H-terminated Si(001)-(2×1) under −3.0% in-plane strain, neutral Te atom on Si's site, 2.22 nm² simulation cell; r2SCAN+rVV10 (remark: includes a rearrangement of the surface); average Te–host bond length, third atomic layer, beneath a dimer row 2.55 Å